Simulation summary

| Formula | Space group | Theory | Bulk modulus B0 [GPa] |
|---|---|---|---|
| FeNiSi | Pnma | r2SCAN+rVV10 | 178 |
| Pb16PdZr12Ti3O48 | No. 1 | r²SCAN | 86 |
| FeNi8 | No. 139 | r²SCAN | 219 |
| HfAgGa2 | P4/mmm | r²SCAN | 119 |
| Hg3Cd8HfSe12 | P1 | r2SCAN+rVV10 | 38 |
| La2Ni4GaSi3 | No. 115 | r²SCAN | 126 |
| Ag3BiSe3 | No. 161 | r2SCAN+rVV10 | 35 |
| Nb4VSi3 | No. 140 | r²SCAN | 199 |
| BaRh6B4 | No. 191 | r²SCAN | 188 |
| Mn5Ga6 | No. 12 | r²SCAN | 82 |
| BaSrLaBiO6 | P-1 | r2SCAN+rVV10 | 120 |
| CuIn3Sb2Te2 | No. 115 | GGA-PBEsol | 46 |